Calculations on the (010) surface of Co2Sc3Si4 (C2/m) (t_film = 7.8 Å) with MACE-MPA-0 (machine-learned potential) yield a surface energy σ of 1.84 J/m^2.

Calculations on the (110) surface of AgInLaSr (F-43m) (t_film = 5.5 Å) with vdW-DF (remark: doubtful: it includes the strain energy of another functional's geometry) yield a surface energy σ of 0.71 J/m^2.